Simulation summary

gas-phase dissociation InMe(dmp) → InMe + dmp, dmp: 3-dimethylaminopropyl by r2SCAN-D4//ωB97X-D3(BJ) (remark: not checked against measurements) -> bond dissociation energy at 0 K 1.49 eV